transition-state theory on optB88-vdW//r²SCAN+rVV10 gives the reaction Al(iBu)3 → C12H26Al* + H* (by C-H scission; Al(iBu)3 = triisobutylaluminium) at a full inhibitor layer of butanethiol (bound by BuSH → C4H9S* + ½ H2; 6.1 per nm²) on clean W(110) (1.48 nm² cell, gas at 10 Pa) (remark: not checked against measurements; from a constrained structure, not a true saddle; with estimated vibrations) an Arrhenius activation energy for reaction from the adsorbed state (250 °C) of 5.16 eV, a base-10 logarithm of the unimolecular rate constant from the adsorbed state in s⁻¹ at 250 °C of -37.9 and a lg of the reactive collision probability at the surface at 250 °C of -51.0.

transition-state theory on r²SCAN+rVV10 predicts that RuO4 adsorbed on a full inhibitor layer of (dimethylamino)dimethyl(octyl)silane (bound by SiMe2(nOct)(NMe2) → SiC12H28N* + ½ H2; 1.9 per nm²), less one molecule per cell, on clean Ru(0001) (1.57 nm² cell) (remark: not checked against measurements; the reference layer relaxed to a lower form; with estimated vibrations) has an Arrhenius activation energy for molecular desorption (250 °C) of 4.33 eV, a log10 of the pre-exponential factor for molecular desorption in s⁻¹ at 250 °C of 17.7, a base-10 logarithm of the rate constant for desorption of the intact molecule in s⁻¹ at 150 °C of -33.9, a base-10 logarithm of the rate constant for desorption of the intact molecule in s⁻¹ at 250 °C of -24.0 and a base-10 logarithm of the rate constant for desorption of the intact molecule in s⁻¹ at 350 °C of -17.3.

transition-state theory on r²SCAN+rVV10 gives the reaction [C8H17O3P]H* + MoO2Cl2 → [C8H17O3P]MoOCl2(OH)* at a full inhibitor layer of octylphosphonic acid (bound by OctPO3H2 → PC8H18O3* + ½ H2; 5.9 per nm²), less one molecule per cell, on clean Mo(110) (1.54 nm² cell, gas at 10 Pa) (remark: not checked against measurements; an unconfirmed saddle; other bonds change too; the reference layer relaxed to a lower form; with estimated vibrations) a log10 A (s⁻¹), reaction from the adsorbed state, 400 °C of 11.5 and a base-10 logarithm of the unimolecular rate constant from the adsorbed state in s⁻¹ at 400 °C of 6.3.

r²SCAN+rVV10 gives (ethylcyclopentadienyl)(pyrrolyl)ruthenium adsorbed on a full inhibitor layer of aniline (bound by aniline → C6H6N* + ½ H2; 4.5 per nm²) on bare TiN(100) surface (1.78 nm² cell) (remark: its electronic state is in doubt) a minimum Ru(molecule)–H(inhibitor) distance of 3.03 angstrom, a Δz of the precursor's Ru from the undisturbed layer's top heavy atom, positive above it of 3.5 angstrom and a net Bader charge of the adsorbed molecule of 0.00 e.

r²SCAN+rVV10 predicts that the reaction O-[C3H9Si]* + Al(iBu)3 → O-Al(iBu)2* + [C3H9Si]iBu (Al(iBu)3 = triisobutylaluminium) at a full inhibitor layer of (dimethylamino)trimethylsilane (bound by SiMe3(NMe2) + H* → SiC3H9* + C2H7N; 0.7 per nm²) on SiOCH, modeled as methylated amorphous SiO2 with 2.8 Si-CH3 and 1.4 OH per nm² (1.45 nm² cell) (remark: not checked against measurements; one patch of a glass that a learned potential made; the slab may have a lower form) has a transition-state energy referenced to the reactants at infinite separation of 1.00 eV, an activation energy from the adsorbed state of 1.83 eV, a reaction energy to the adsorbed products, relative to the separated reactants of -1.20 eV and a reaction energy between isolated reactants and isolated products of -0.69 eV.

transition-state theory on rev-vdW-DF2//r²SCAN+rVV10 predicts that the reaction CCTBA → Co2(CO)5(C6H10)* + CO* (CCTBA = dicobalt hexacarbonyl tert-butylacetylene) at a full inhibitor layer of aniline (bound by aniline → C6H6N* + ½ H2; 5.4 per nm²) on bare Cu(111) (1.48 nm² cell, gas at 10 Pa) (remark: not checked against measurements; a product has no bond to the surface, and might desorb; a structure isn't fully relaxed; a surface atom is drawn up, over an unknown barrier; from a constrained structure, not a true saddle; its electronic state is in doubt; the product can fall back, so it assumes a further step that takes 1 s; with estimated vibrations) has a log10 of the net turnover frequency in s⁻¹ at 150 °C, neglecting competing reactions of -27.7, a log10 of the net turnover frequency in s⁻¹ at 250 °C, neglecting competing reactions of -25.0 and a log10 of the net turnover frequency in s⁻¹ at 350 °C, neglecting competing reactions of -23.2.

r²SCAN+rVV10 predicts that the reaction Ru(dmbd)(CO)2* + H2 → Ru(dmbd)(CO)(H2)* + CO on wurtzite CoO(0001) with 5.7 bridging OH per nm² (a model of cobalt's native oxide), carrying the product of Ru(dmbd)(CO)3 → Ru(dmbd)(CO)2* + CO (1.40 nm² cell) (remark: not checked against measurements; a higher saddle may lie on the way; a lower path may exist; other bonds change too; the ligand could probably leave far faster unaided) has an activation energy from the adsorbed state of 1.44 eV and a transition-state energy referenced to the reactants at infinite separation of 1.33 eV.

transition-state theory on optB88-vdW//r²SCAN+rVV10 predicts that the reaction O-H* + Hf(OtBu)4 → O-Hf(OtBu)3* + tBuOH (Hf(OtBu)4 = tetrakis(tert-butoxo)hafnium) at a full inhibitor layer of (dimethylamino)trimethylsilane (bound by SiMe3(NMe2) + H* → SiC3H9* + C2H7N; 2.5 per nm²) on amorphous HfO2 surface bearing 6.7 OH groups per nm² (1.19 nm² cell, gas at 10 Pa) (remark: not checked against measurements; a surface atom is drawn up, over an unknown barrier; an unconfirmed saddle; crowded by its periodic images; one patch of a glass that a learned potential made; the top may be a constrained point on the way into the layer; with estimated vibrations) has a log10 of the net turnover frequency in s⁻¹ at 150 °C, neglecting competing reactions of -6.7, a log10 of the net turnover frequency in s⁻¹ at 250 °C, neglecting competing reactions of -6.7 and a log10 of the net turnover frequency in s⁻¹ at 350 °C, neglecting competing reactions of -6.6.

transition-state theory on rev-vdW-DF2//r²SCAN+rVV10 predicts that the reaction MoCl5 → MoCl4* + Cl* (opening one of the surface's Si-Si bonds) on Si(100)-(2×1), with one Cl on each dimer atom (1.18 nm² cell, gas at 10 Pa) (remark: this method missed its lab check on sticking probabilities; a spin crossing wasn't calculated; an upper limit; the path runs on past a lower product; the product can fall back, so it assumes a further step that takes 1 s; with estimated vibrations) has a log10 of the net turnover frequency in s⁻¹ at 150 °C, neglecting competing reactions of -24.1, a log10 of the net turnover frequency in s⁻¹ at 250 °C, neglecting competing reactions of -21.9, a log10 of the net turnover frequency in s⁻¹ at 350 °C, neglecting competing reactions of -20.4 and a log10 of the net turnover frequency in s⁻¹ at 450 °C, neglecting competing reactions of -19.4.

transition-state theory on r²SCAN+rVV10 gives the reaction [C4H9O3P]H* + Ru(EtCp)2 → [C4H9O3P]Ru(EtCp)* + EtCpH (Ru(EtCp)2 = bis(ethylcyclopentadienyl)ruthenium) at a full inhibitor layer of butylphosphonic acid (bound by BuPO3H2 + OH* → PC4H10O3* + H2O; 3.4 per nm²) on amorphous MoO3 with 4.1 OH/nm² (model of the native oxide on Mo) (1.46 nm² cell, gas at 10 Pa) (remark: not checked against measurements; a structure isn't fully relaxed; its electronic state is in doubt; may be too low, as electrons probably enter the slab's coarsely sampled conduction band; one patch of a glass that a learned potential made; with estimated vibrations) a lg(k_rev/s⁻¹), T = 250 °C of 3.2, a −k_B d ln k_des/d(1/T) of the gaseous product at 250 °C of 1.56 eV, a log10 of the product desorption prefactor in s⁻¹ (250 °C) of 18.3 and a log10 of the first-order rate constant for desorption of the gaseous product in s⁻¹ at 250 °C of 3.3.

ωB97M-V//r²SCAN+rVV10 predicts that H2 adsorbed on β-Si3N4(0001) with 6.0 OH and 6.0 NH per nm², carrying the product of O-H* + Ru(dmpd)2 → O-Ru(dmpd)* + Hdmpd (1.50 nm² cell) (remark: not checked against measurements; the precursor's own reaction is doubtful; the slab has a lower form) has an adsorption energy of the intact molecule, negative when bound of -0.26 eV.

transition-state theory on ωB97M-V//r²SCAN+rVV10 predicts that the reaction Ru(C6H6)(chd·H)* + H2 → Ru(chd·H)(H2)* + C6H6 (with the co-reactant's H-H bond parted) on a-Al2O3 (7.2 OH/nm²) bearing O-Ru(C6H6)(chd·H)* formed by O-H* + Ru(C6H6)(chd) → O-Ru(C6H6)(chd·H)* (1.11 nm² cell, gas at 10 Pa) (remark: not checked against measurements; a higher saddle may lie on the way; a lower path may exist; one patch of a glass that a learned potential made; the slab has a lower form; with estimated vibrations) has a log10 of the net turnover frequency in s⁻¹ at 150 °C, neglecting competing reactions of -8.4, a log10 of the net turnover frequency in s⁻¹ at 250 °C, neglecting competing reactions of -6.0, a log10 of the net turnover frequency in s⁻¹ at 350 °C, neglecting competing reactions of -4.4 and a log10 of the net turnover frequency in s⁻¹ at 450 °C, neglecting competing reactions of -3.3.